an O vacancy near the interface of amorphous SiO2 on β-Ga2O3(-201), 5.1 Å into the amorphous SiO2 from interface 1, total charge 0, reaction: Si-Si + a free H atom → Si• + H-Si, or a bridge of H by r2SCAN + harmonic transition-state theory (remark: one path at one site in one model; only H's modes are counted; no tunnelling; not checked against measurements) → kinetic isotope effect on the reverse rate constant, k_H/k_D, at 125 °C 4.3, kinetic isotope effect on the reverse rate constant, k_H/k_D, at 400 °C 2.3